[RPBE on rescaled r2SCAN geometries] cubic rhodium metal (Rh) (space group Fm3̄m), Clᵢ, most stable site, Cl next to 6 Rh, Cl taken from HCl with release of H2 (remark: not checked against measurements; the small cell strains the interstitial, raising its energy): solution energy without ZPE correction = 6.21 eV, ΔE_sol (with r2SCAN ZPE correction) = 6.24 eV